First-principles data

Ba4As2I (R-3m) / r2SCAN+rVV10 / spin polarization of the current: 42 %
Ba4SbS2 (Cmcm) / r2SCAN+rVV10 / spin polarization of the current: -52 %
NiAgF2 (R-3m) / r2SCAN+U+rVV10 / spin polarization of the current: 4 %
K4Y3MnTe8 (R-3m) / r2SCAN+rVV10 / spin polarization of the current: 89 %
CsPuVS4 (P21/m) / r2SCAN+rVV10 / spin polarization of the current: 100 %
V3MnS8 (P6_3mc) / r²SCAN / spin polarization of the current: 97 %
Ce2SrRb3O6 (C2/m) / r2SCAN+U / spin polarization of the current: 100 %
Nb2YbNa2O7 (Imm2) / r²SCAN / spin polarization of the current: 17 %
AgCrP2O8 (P-1) / r2SCAN+U / spin polarization of the current: 13 %
Bi2K5F12 (C2/m) / r²SCAN / spin polarization of the current: -52 %
PuTe3 (Cmcm) / r2SCAN+rVV10 / spin polarization of the current: -39 %
Ag4MgF7 (C2/m) / r²SCAN / spin polarization of the current: -96 %